Calculated properties

r²SCAN+rVV10 gives an uncharged 180° domain wall in an SnS-type monolayer of Pb2SeTe (Pb and Se above, Pb and Te below) (started between two rows, two walls per 6 cells) (remark: not checked against measurements; the wall may be at a saddle, and functionals differ widely) a DW energy E_DW (negative if the striped state is preferred) of 6.95 meV/Å and a peak polar displacement between the walls normalised to that of the uniformly polarised layer of 0.77.